Relaxed structures from a DFT study of the reaction C4H11O3Si* + H2O → Si(nBu)(OH)3 + OH* at a full inhibitor layer of butyltrihydroxysilane (bound by Si(nBu)(OH)3 → SiC4H11O3* + ½ H2; 5.1 per nm²) on bare Ru(0001)

They can include metastable forms and reference structures, such as a clean host or a free molecule. Learned potentials proposed many of the starting structures, and made any amorphous part.

A slab (C32H90O25Ru100Si8), relaxed in r2SCAN+rVV10 with the first 50 atoms held:
255
Lattice="13.485 0 0 -6.7425 11.6784 0 0 0 32.5" pbc="T T F"
Ru 0 1.557 6
Ru 2.697 1.557 6
Ru 5.394 1.557 6
Ru 8.091 1.557 6
Ru 10.788 1.557 6
Ru -1.349 3.893 6
Ru 1.348 3.893 6
Ru 4.045 3.893 6
Ru 6.742 3.893 6
Ru 9.439 3.893 6
Ru -2.697 6.229 6
Ru 0 6.229 6
Ru 2.697 6.229 6
Ru 5.394 6.229 6
Ru 8.091 6.229 6
Ru -4.046 8.564 6
Ru -1.349 8.564 6
Ru 1.348 8.564 6
Ru 4.045 8.564 6
Ru 6.742 8.564 6
Ru -5.394 10.9 6
Ru -2.697 10.9 6
Ru 0 10.9 6
Ru 2.697 10.9 6
Ru 5.394 10.9 6
Ru 1.348 0.779 8.126
Ru 4.045 0.779 8.126
Ru 6.742 0.779 8.126
Ru 9.439 0.779 8.126
Ru 12.136 0.779 8.126
Ru 0 3.114 8.126
Ru 2.697 3.114 8.126
Ru 5.394 3.114 8.126
Ru 8.091 3.114 8.126
Ru 10.788 3.114 8.126
Ru -1.349 5.45 8.126
Ru 1.348 5.45 8.126
Ru 4.045 5.45 8.126
Ru 6.742 5.45 8.126
Ru 9.439 5.45 8.126
Ru -2.697 7.786 8.126
Ru 0 7.786 8.126
Ru 2.697 7.786 8.126
Ru 5.394 7.786 8.126
Ru 8.091 7.786 8.126
Ru -4.046 10.121 8.126
Ru -1.349 10.121 8.126
Ru 1.348 10.121 8.126
Ru 4.045 10.121 8.126
Ru 6.742 10.121 8.126
Ru 10.793 1.554 10.24
Ru 4.048 3.891 10.24
Ru 2.693 6.231 10.239
Ru 5.397 6.23 10.235
Ru 4.05 8.571 10.249
Ru 0.002 1.555 10.266
Ru 2.695 1.551 10.268
Ru 5.389 1.552 10.259
Ru 8.089 1.56 10.258
Ru -1.343 3.894 10.265
Ru 1.34 3.886 10.257
Ru 6.745 3.887 10.255
Ru 9.44 3.894 10.261
Ru -2.696 6.22 10.258
Ru -0.005 6.226 10.266
Ru 8.089 6.232 10.257
Ru -4.048 8.569 10.263
Ru -1.339 8.568 10.265
Ru 1.351 8.56 10.259
Ru 6.749 8.57 10.256
Ru -5.388 10.909 10.287
Ru -2.691 10.897 10.271
Ru 0 10.899 10.258
Ru 2.702 10.897 10.251
Ru 5.401 10.904 10.25
Ru 4.047 5.456 12.227
Ru 1.328 0.792 12.349
Ru 4.054 0.763 12.311
Ru 6.744 0.778 12.292
Ru 9.451 0.778 12.281
Ru 12.148 0.778 12.254
Ru -0.023 3.1 12.326
Ru 2.7 3.14 12.271
Ru 5.38 3.115 12.288
Ru 8.098 3.115 12.292
Ru 10.796 3.088 12.286
Ru 1.368 5.444 12.283
Ru 6.71 5.433 12.278
Ru -1.365 5.451 12.307
Ru 9.42 5.461 12.3
Ru -2.687 7.774 12.27
Ru 0.023 7.773 12.309
Ru 2.725 7.776 12.282
Ru 5.393 7.76 12.275
Ru 8.076 7.789 12.29
Ru -4.029 10.116 12.317
Ru -1.319 10.114 12.316
Ru 1.361 10.114 12.278
Ru 4.057 10.14 12.293
Ru 6.738 10.144 12.318
O 4.069 0.738 14.443
O 10.74 3.026 14.415
O -2.625 7.705 14.406
O 2.889 7.71 14.375
O 8.023 7.859 14.435
O -1.181 10.031 14.413
O 1.391 10.145 14.439
O 4.074 10.239 14.396
O 9.411 0.764 14.521
O 6.729 0.893 14.524
O 5.244 3.096 14.468
O 2.805 3.352 14.464
H 5.889 4.434 14.549
O 6.553 5.206 14.456
O 1.521 5.409 14.538
O -1.481 5.511 14.465
O 5.349 7.648 14.467
O 6.541 9.994 14.522
H 2.696 0.769 14.638
O 1.66 1.021 14.624
H 9.349 3.106 14.574
O 8.295 3.196 14.567
O -0.145 3.321 14.621
H 3.839 3.258 14.565
O 9.165 5.632 14.597
H 8.872 6.606 14.638
H -2.245 6.79 14.637
O 0.188 7.524 14.624
H 4.344 7.784 14.631
H -4.526 9.069 14.558
O -3.883 9.859 14.57
H 5.551 10.249 14.596
H 7.521 1.441 14.699
H 10.136 1.396 14.734
H 2.32 2.523 14.709
H 0.491 4.067 14.678
H 2.214 4.686 14.673
H -0.434 6.74 14.668
H 0.411 10.207 14.673
H 12.522 0.68 14.871
Si 5.301 1.561 15.062
Si -1.624 4.003 15.062
Si 1.682 6.976 15.1
Si 6.654 8.429 15.081
Si -2.392 9.215 15.05
Si 2.751 10.854 15.051
Si 7.944 4.692 15.153
O 12.749 0.739 15.815
H -4.763 10.615 16.001
Si 0.878 0.803 16.073
O -5.185 11.137 16.71
H 5.583 4.267 16.838
C 5.245 1.745 16.917
C -1.957 4.072 16.896
C 1.959 6.926 16.935
C 6.826 8.448 16.929
C -2.39 9.09 16.903
C 2.777 10.748 16.893
H 9.91 2.632 16.968
C 7.696 4.714 16.994
H -2.593 4.956 17.043
H -3.877 7.497 16.989
H 4.599 2.62 17.07
H 0.743 3.059 17.069
H 5.905 5.937 17.122
H 2.643 6.081 17.102
H 7.771 8.971 17.105
H 3.293 9.806 17.092
H 5.479 10.111 17.1
H 2.529 7.815 17.225
H 0.727 10.099 17.16
H 6.237 2.07 17.263
H 6.964 7.442 17.328
H -1.372 9.242 17.275
H -2.961 9.948 17.269
H 3.449 11.522 17.284
H 3.754 0.281 17.418
H 11.465 1.966 17.38
C 1.201 2.108 17.355
H 2.282 2.287 17.428
H 8.054 3.765 17.412
C 6.232 4.934 17.407
H 8.336 5.484 17.438
H 0.064 6.004 17.435
C 10.838 2.852 17.512
H -1.039 4.284 17.456
H -2.263 7.002 17.453
C -2.982 7.825 17.533
H 7.76 0.062 17.695
H 4.81 8.589 17.68
C 5.719 9.205 17.663
C 1.461 10.737 17.669
C 4.714 0.63 17.809
C 0.734 6.774 17.835
H 0.152 7.703 17.822
H -1.354 11.45 17.79
H -0.391 1.392 18.647
C 0.674 1.649 18.723
H 3.86 4.332 18.688
C 5.983 4.718 18.892
H 1.18 0.723 19.01
C 10.516 3.052 18.988
H 4.252 6.01 19.049
C -3.339 8.06 18.999
H -4.113 8.835 19.048
H 2.096 9.207 19.017
H 8.962 1.547 19.119
H 9.844 3.911 19.097
C 6.077 9.614 19.09
C 1.676 10.217 19.087
H 7.004 10.197 19.054
H 3.888 1.992 19.245
H 6.263 3.691 19.158
C 4.507 1.087 19.251
C 4.531 4.976 19.265
H 1.651 5.471 19.268
C 1.093 6.413 19.273
H 8.791 6.389 19.276
H -0.373 9.615 19.444
H 11.437 3.319 19.52
H 0.328 3.599 19.545
H 6.639 5.374 19.475
H -2.465 8.484 19.507
H 5.3 10.288 19.471
H 10.568 0.967 19.56
C 9.891 1.823 19.627
H 2.443 10.823 19.579
H 5.469 1.389 19.683
H -3.028 6.044 19.727
C -3.8 6.815 19.737
H 1.78 7.166 19.676
H 7.013 7.752 19.696
H -3.841 11.379 19.687
C 0.848 2.678 19.83
H -0.825 5.545 19.78
H 1.908 2.943 19.917
C 0.415 10.196 19.932
C 6.238 8.438 20.043
C 3.847 0.029 20.126
H 5.306 7.872 20.127
H 0.03 11.207 20.083
C -0.126 6.288 20.173
H -0.664 7.237 20.242
H -2.265 10.824 20.227
H 4.338 4.79 20.324
H 9.658 1.984 20.682
H -4.043 7.033 20.779
H 0.592 9.755 20.915
H 6.519 8.769 21.045
H 3.64 0.41 21.129
H -0.739 1.934 21.107
C 0.324 2.183 21.171
H 0.147 5.983 21.185
H 0.853 1.279 21.484
H 0.445 2.932 21.956

A slab (C32H90O25Ru100Si8), relaxed in r2SCAN+rVV10 with the first 50 atoms held:
255
Lattice="13.485 0 0 -6.7425 11.6784 0 0 0 32.5" pbc="T T F"
Ru 0 1.557 6
Ru 2.697 1.557 6
Ru 5.394 1.557 6
Ru 8.091 1.557 6
Ru 10.788 1.557 6
Ru -1.349 3.893 6
Ru 1.348 3.893 6
Ru 4.045 3.893 6
Ru 6.742 3.893 6
Ru 9.439 3.893 6
Ru -2.697 6.229 6
Ru 0 6.229 6
Ru 2.697 6.229 6
Ru 5.394 6.229 6
Ru 8.091 6.229 6
Ru -4.046 8.564 6
Ru -1.349 8.564 6
Ru 1.348 8.564 6
Ru 4.045 8.564 6
Ru 6.742 8.564 6
Ru -5.394 10.9 6
Ru -2.697 10.9 6
Ru 0 10.9 6
Ru 2.697 10.9 6
Ru 5.394 10.9 6
Ru 1.348 0.779 8.126
Ru 4.045 0.779 8.126
Ru 6.742 0.779 8.126
Ru 9.439 0.779 8.126
Ru 12.136 0.779 8.126
Ru 0 3.114 8.126
Ru 2.697 3.114 8.126
Ru 5.394 3.114 8.126
Ru 8.091 3.114 8.126
Ru 10.788 3.114 8.126
Ru -1.349 5.45 8.126
Ru 1.348 5.45 8.126
Ru 4.045 5.45 8.126
Ru 6.742 5.45 8.126
Ru 9.439 5.45 8.126
Ru -2.697 7.786 8.126
Ru 0 7.786 8.126
Ru 2.697 7.786 8.126
Ru 5.394 7.786 8.126
Ru 8.091 7.786 8.126
Ru -4.046 10.121 8.126
Ru -1.349 10.121 8.126
Ru 1.348 10.121 8.126
Ru 4.045 10.121 8.126
Ru 6.742 10.121 8.126
Ru 10.793 1.556 10.241
Ru 4.043 3.892 10.241
Ru 2.694 6.231 10.244
Ru 5.395 6.228 10.234
Ru 4.051 8.571 10.249
Ru 5.401 10.904 10.25
Ru 2.696 1.547 10.259
Ru 0 1.555 10.268
Ru 5.389 1.553 10.259
Ru 8.089 1.56 10.257
Ru -1.34 3.895 10.266
Ru 1.344 3.881 10.257
Ru 6.743 3.886 10.256
Ru 9.441 3.895 10.26
Ru -2.695 6.22 10.258
Ru 0 6.221 10.267
Ru 8.09 6.231 10.256
Ru -4.049 8.57 10.263
Ru -1.339 8.566 10.264
Ru 1.351 8.559 10.259
Ru 6.749 8.57 10.255
Ru -5.388 10.911 10.288
Ru -2.692 10.898 10.271
Ru 0.001 10.899 10.257
Ru 2.703 10.898 10.251
Ru 4.035 5.44 12.236
Ru 4.049 0.773 12.314
Ru 6.742 0.78 12.289
Ru 9.451 0.781 12.282
Ru 12.147 0.779 12.256
Ru -0.011 3.101 12.333
Ru 2.705 3.121 12.254
Ru 5.362 3.119 12.29
Ru 8.099 3.118 12.291
Ru 10.798 3.091 12.286
Ru 1.391 5.422 12.297
Ru 6.711 5.435 12.278
Ru -1.362 5.454 12.309
Ru 9.422 5.463 12.3
Ru -2.686 7.776 12.27
Ru 0.025 7.77 12.307
Ru 2.724 7.779 12.283
Ru 5.393 7.76 12.275
Ru 8.075 7.79 12.29
Ru -4.029 10.119 12.316
Ru -1.32 10.114 12.315
Ru 1.36 10.115 12.277
Ru 4.055 10.139 12.293
Ru 6.736 10.144 12.315
Ru 1.331 0.808 12.356
O 4.066 0.78 14.434
O 10.745 3.034 14.408
O 5.273 3.129 14.439
O 6.559 5.216 14.441
O -2.628 7.715 14.403
O 2.884 7.721 14.368
O 8.02 7.867 14.431
O -1.189 10.041 14.408
O 1.385 10.153 14.432
O 4.07 10.243 14.391
O 9.408 0.767 14.525
O 6.722 0.901 14.5
H 5.905 4.416 14.526
O 1.546 5.403 14.517
O -1.489 5.524 14.463
O 5.347 7.655 14.465
O 6.54 10.001 14.51
H 2.684 0.915 14.634
O 1.66 1.164 14.625
H 9.353 3.116 14.569
O 8.3 3.208 14.558
O -0.143 3.346 14.628
O 9.171 5.64 14.592
H 8.88 6.612 14.636
H -2.248 6.798 14.637
O 0.186 7.529 14.598
H 4.342 7.791 14.63
H -4.532 9.078 14.55
O -3.888 9.868 14.551
H 5.556 10.267 14.595
H 7.525 1.427 14.689
H 10.134 1.395 14.744
H 0.495 4.095 14.667
H -0.44 6.748 14.656
H 0.406 10.217 14.67
H 12.539 0.74 14.819
H 3.841 3.487 14.93
H 2.242 4.7 14.853
Si 5.305 1.603 15.044
Si -2.4 9.227 15.048
H 2.42 2.793 15.078
Si -1.626 4.015 15.065
Si 7.944 4.703 15.147
Si 1.676 6.969 15.081
Si 6.652 8.44 15.078
Si 2.747 10.853 15.052
O 2.928 3.586 15.347
O 12.745 0.767 15.769
H -4.757 10.673 15.916
Si 0.871 0.859 16.058
O -5.176 11.176 16.64
H 5.562 4.32 16.794
C 5.294 1.765 16.901
H 9.862 2.66 16.937
C -1.977 4.072 16.896
C 1.937 6.905 16.916
C 6.832 8.475 16.923
C -2.415 9.106 16.9
C 2.764 10.726 16.892
C 7.683 4.722 16.986
H -3.91 7.522 16.978
H 4.682 2.655 17.084
H -2.6 4.963 17.052
H 5.912 5.975 17.127
H 2.614 6.052 17.075
H 7.767 9.023 17.084
H 3.29 9.786 17.078
H 0.724 10.041 17.14
H 5.485 10.133 17.118
H 6.307 2.04 17.231
H 0.712 3.061 17.184
H 2.506 7.787 17.226
H 11.405 1.958 17.334
H 6.998 7.475 17.329
H -1.399 9.255 17.28
H -2.986 9.967 17.258
H 3.425 11.501 17.299
H 3.762 0.338 17.39
C 1.137 2.084 17.43
H 8.023 3.766 17.401
C 6.218 4.959 17.387
H 8.332 5.479 17.44
H 0.021 5.997 17.359
H -2.299 7.014 17.439
C 10.794 2.852 17.485
H -1.061 4.258 17.467
C -3.013 7.841 17.524
H 2.214 2.242 17.556
H 7.727 0.003 17.692
H 4.808 8.599 17.659
C 5.719 9.214 17.664
C 1.444 10.686 17.66
H -1.361 11.45 17.742
C 4.736 0.652 17.779
C 0.699 6.74 17.796
H 0.132 7.678 17.812
H -0.527 1.371 18.635
H 3.824 4.336 18.612
C 0.549 1.554 18.745
C 5.945 4.706 18.863
H 0.992 0.578 18.968
C 10.474 3.028 18.965
H 4.217 6.003 19.019
C -3.367 8.07 18.991
H -4.131 8.856 19.046
H 2.085 9.152 19.003
H 8.889 1.551 19.061
H 6.214 3.671 19.105
H 9.823 3.899 19.092
C 6.064 9.587 19.104
H 7.011 10.137 19.095
C 1.656 10.157 19.076
C 4.556 1.094 19.229
H 3.989 2.032 19.24
C 4.488 4.962 19.216
H 1.574 5.364 19.186
C 1.036 6.318 19.222
H 8.737 6.418 19.257
H -0.39 9.536 19.418
H 10.48 0.932 19.502
H 11.401 3.26 19.504
H 6.596 5.342 19.474
H -2.488 8.477 19.503
H 5.306 10.283 19.483
C 9.82 1.801 19.579
H 2.414 10.768 19.577
H 5.535 1.335 19.662
H 0.318 3.453 19.721
H -0.9 5.468 19.685
H -3.086 6.043 19.701
C -3.846 6.826 19.719
H 1.736 7.04 19.657
H 6.913 7.677 19.688
H -3.877 11.494 19.657
C 0.771 2.479 19.934
C 0.39 10.119 19.914
H 1.846 2.663 20.05
C 6.166 8.392 20.039
C 3.84 0.059 20.086
C -0.193 6.187 20.107
H 5.21 7.866 20.108
H -2.335 10.808 20.146
H -0.004 11.125 20.071
H -0.714 7.142 20.201
H 4.276 4.754 20.268
H 9.584 1.948 20.635
H 9.402 7.039 20.764
H 0.566 9.672 20.894
H 6.454 8.694 21.048
H 3.681 0.42 21.104
H -0.878 1.742 21.132
H 0.066 5.846 21.112
C 0.199 1.91 21.224
H 0.662 0.949 21.463
H 0.361 2.579 22.071

A slab (C32H88O24Ru100Si8), relaxed in r2SCAN+rVV10 with the first 50 atoms held:
252
Lattice="13.485 0 0 -6.7425 11.6784 0 0 0 32.5" pbc="T T F"
Ru 0 1.557 6
Ru 2.697 1.557 6
Ru 5.394 1.557 6
Ru 8.091 1.557 6
Ru 10.788 1.557 6
Ru -1.349 3.893 6
Ru 1.348 3.893 6
Ru 4.045 3.893 6
Ru 6.742 3.893 6
Ru 9.439 3.893 6
Ru -2.697 6.229 6
Ru 0 6.229 6
Ru 2.697 6.229 6
Ru 5.394 6.229 6
Ru 8.091 6.229 6
Ru -4.046 8.564 6
Ru -1.349 8.564 6
Ru 1.348 8.564 6
Ru 4.045 8.564 6
Ru 6.742 8.564 6
Ru -5.394 10.9 6
Ru -2.697 10.9 6
Ru 0 10.9 6
Ru 2.697 10.9 6
Ru 5.394 10.9 6
Ru 1.348 0.779 8.126
Ru 4.045 0.779 8.126
Ru 6.742 0.779 8.126
Ru 9.439 0.779 8.126
Ru 12.136 0.779 8.126
Ru 0 3.114 8.126
Ru 2.697 3.114 8.126
Ru 5.394 3.114 8.126
Ru 8.091 3.114 8.126
Ru 10.788 3.114 8.126
Ru -1.349 5.45 8.126
Ru 1.348 5.45 8.126
Ru 4.045 5.45 8.126
Ru 6.742 5.45 8.126
Ru 9.439 5.45 8.126
Ru -2.697 7.786 8.126
Ru 0 7.786 8.126
Ru 2.697 7.786 8.126
Ru 5.394 7.786 8.126
Ru 8.091 7.786 8.126
Ru -4.046 10.121 8.126
Ru -1.349 10.121 8.126
Ru 1.348 10.121 8.126
Ru 4.045 10.121 8.126
Ru 6.742 10.121 8.126
Ru 2.696 1.543 10.246
Ru 10.792 1.557 10.239
Ru 4.036 3.895 10.234
Ru 2.695 6.237 10.249
Ru 5.399 6.229 10.231
Ru 5.391 1.549 10.255
Ru -0.002 1.553 10.259
Ru 8.085 1.561 10.257
Ru -1.344 3.896 10.261
Ru 1.344 3.877 10.251
Ru 6.744 3.894 10.255
Ru 9.44 3.897 10.26
Ru -2.695 6.223 10.257
Ru 0 6.224 10.265
Ru 8.086 6.232 10.261
Ru -4.046 8.568 10.265
Ru -1.334 8.565 10.268
Ru 1.353 8.561 10.27
Ru 4.046 8.57 10.261
Ru 6.748 8.57 10.258
Ru -5.388 10.907 10.283
Ru -2.689 10.894 10.269
Ru 0.005 10.901 10.264
Ru 2.703 10.893 10.258
Ru 5.394 10.9 10.255
Ru 2.705 3.119 12.245
Ru 4.032 5.435 12.235
Ru 1.329 0.803 12.337
Ru 4.052 0.778 12.305
Ru 6.734 0.794 12.301
Ru 9.448 0.788 12.269
Ru 12.142 0.778 12.253
Ru -0.014 3.097 12.319
Ru 5.348 3.13 12.262
Ru 8.096 3.126 12.29
Ru 10.795 3.096 12.286
Ru 1.386 5.409 12.281
Ru 6.705 5.432 12.299
Ru -1.357 5.452 12.301
Ru 9.423 5.467 12.3
Ru -2.677 7.778 12.275
Ru 0.032 7.761 12.318
Ru 2.722 7.77 12.306
Ru 5.394 7.761 12.279
Ru 8.078 7.798 12.296
Ru -4.023 10.12 12.318
Ru -1.312 10.119 12.313
Ru 1.363 10.118 12.293
Ru 4.048 10.139 12.32
Ru 6.734 10.146 12.312
O 4.037 0.849 14.428
O 9.419 0.82 14.44
O 10.753 3.037 14.42
O 5.127 3.231 14.422
O 6.536 5.224 14.411
O -1.447 5.507 14.439
O 2.909 7.64 14.414
O -2.595 7.728 14.424
O 5.37 7.688 14.449
O 8.043 7.916 14.435
O -1.152 10.051 14.403
O 6.663 1.03 14.547
O 1.607 1.117 14.505
H 2.57 4.801 14.504
O 6.54 10.047 14.496
O 1.389 10.187 14.465
O 4.042 10.262 14.462
H 2.646 1.003 14.554
H 9.309 3.145 14.594
O 8.279 3.243 14.56
O -0.149 3.275 14.579
H 5.7 4.105 14.566
O 1.696 5.231 14.573
O 9.204 5.641 14.559
H 8.966 6.614 14.626
H 4.368 7.78 14.644
H -4.507 9.099 14.569
O -3.851 9.885 14.563
H 5.562 10.313 14.61
H 10.12 1.479 14.668
H 7.444 1.6 14.705
H 0.6 3.894 14.708
H -0.396 6.603 14.69
H -2.201 6.826 14.652
O 0.261 7.372 14.677
H 0.4 10.236 14.682
H 12.468 0.816 14.971
Si -1.594 4.004 15.048
Si 5.222 1.709 15.066
Si 7.903 4.771 15.105
Si 1.75 6.841 15.148
Si 6.666 8.483 15.063
Si -2.365 9.249 15.055
Si 2.727 10.943 15.069
O 12.786 0.783 15.886
H -4.675 10.76 15.942
Si 0.93 0.937 16.001
O -5.083 11.297 16.649
C 5.192 1.929 16.913
H 0.828 3.225 16.922
C -1.876 4.153 16.879
H 5.597 4.468 16.889
C 6.775 8.53 16.908
C -2.337 9.182 16.905
C 2.603 11.22 16.902
H 8.618 0.361 17.007
C 7.736 4.805 16.961
H -2.502 5.05 16.984
C 2.011 6.666 16.98
H -3.913 7.682 17.013
H 10.003 2.716 17.105
H 4.546 2.801 17.078
H 2.467 5.678 17.135
H 7.472 9.344 17.13
C 1.317 2.293 17.214
H 6.192 2.258 17.23
H 2.397 2.491 17.2
H 6.022 6.112 17.183
H 4.987 9.688 17.187
H -2.843 10.093 17.234
H 3.564 11.637 17.232
H 2.778 7.383 17.28
H 7.24 7.615 17.288
H -1.305 9.276 17.262
H 8.07 3.839 17.361
H -0.939 4.398 17.388
C 6.305 5.09 17.44
H 8.431 5.542 17.383
H 4.76 7.96 17.388
H 3.737 0.441 17.464
H 1.244 9.64 17.452
H 11.569 2.1 17.554
C 10.938 2.991 17.61
H -2.35 7.123 17.575
C -3.023 7.988 17.578
C 5.445 8.786 17.61
H 0.053 6.04 17.655
H 0.296 7.762 17.718
H 2.934 9.255 17.686
C 4.705 0.804 17.821
C 2.2 10.052 17.797
H -1.347 11.636 17.769
C 0.797 6.805 17.897
H -0.154 1.563 18.631
C 0.887 1.906 18.636
H 3.967 4.555 18.808
C 6.107 4.861 18.932
H 7.48 0.419 18.975
H 1.479 1.051 18.974
C -3.432 8.324 19.009
H -4.154 9.147 18.975
C 10.642 3.342 19.064
H 9.945 4.187 19.09
C 5.572 8.954 19.124
H 7.195 10.402 19.061
H 6.362 3.821 19.17
H 4.428 6.208 19.203
H 5.592 11.114 19.153
C 4.55 1.256 19.27
H 3.88 2.124 19.293
H 0.4 3.885 19.3
H 8.582 6.758 19.266
C 2.09 10.421 19.276
H 9.15 1.813 19.398
C 4.682 5.159 19.374
C 1.167 6.697 19.371
H -0.054 10.588 19.411
H -1.919 3.696 19.538
H 6.811 5.481 19.497
H 1.667 5.74 19.546
H 6.163 8.122 19.526
H -2.558 8.714 19.542
C 6.207 10.283 19.511
C 1.012 3.042 19.641
H 1.909 7.467 19.606
H 4.58 8.878 19.586
H 2.98 10.989 19.566
C 0.829 11.204 19.598
H 5.514 1.61 19.651
H 2.047 3.405 19.651
C -4.019 7.151 19.774
H -3.698 11.47 19.816
H 10.777 1.345 19.886
C 10.071 2.179 19.856
H -3.297 6.335 19.86
H 2.1 9.51 19.882
H -0.786 6.065 20.064
C 4.002 0.17 20.185
H -0.522 7.805 20.155
H -2.059 10.998 20.244
C -0.04 6.833 20.287
H 4.529 4.946 20.434
H 6.313 10.384 20.593
H 0.8 11.525 20.641
H 9.165 7.439 20.783
H 9.842 2.461 20.886
C 0.593 2.634 21.045
H -0.442 2.282 21.056
H 3.847 0.541 21.201
H 0.234 6.736 21.34
H 1.22 1.819 21.415
H 0.671 3.465 21.749
